Calculated properties

When TiSi2-type RuAl2 is calculated with r2SCAN, the mean Bader charge (Ru) is -3.52 e and the mean Bader charge (Al) is 1.76 e.
We ran r2SCAN+U+rVV10 on trigonal MnPaCl6 in P-31m and found that its electron density of states mass is 4.5 m_e, its effective density of conduction states at 300 K is 2.4e+20 per cm³, its distance to the next conduction band of its spin is 0.35 eV, its distance to the conduction bottom of the other spin is 0.63 eV, its hole mass is 21 m_e and its hole density of states mass is 8.1 m_e.